amorphous InGaZnO4 of low density (4.75 g/cm³), O atom (bonded to 2 In and 1 Zn; 3.04 Å from the defect) at an O vacancy holding two H (charge 0; as two H on metals; the missing O was bonded to 2 In and 1 Ga; nearest metals Ga at 1.9 Å, In at 2.3 Å, In at 2.3 Å, In at 3.5 Å and Zn at 4.0 Å)
functional: HSE06 on r2SCAN geometries
remark: such values missed their lab check; a learned potential made the glass
¹⁷O QCC (C_Q): 5.14 MHz